Calculated properties

1. Ga$_2$O$_4$Pb [Ama2, orthorhombic]: HSE06 net magnetization 0.00 μ_B/atom